Calculated properties

| compound | space group | case | functional | remark | result |
|---|---|---|---|---|---|
| CsHO | Cmc21 | -1.5% biaxial strain in the (001) plane | GGA-PBEsol | - | static k value 12.2 |
| ZnN6 | C2 | - | HISS+SOC | doubtful | CBM effective mass 1.45 m_e |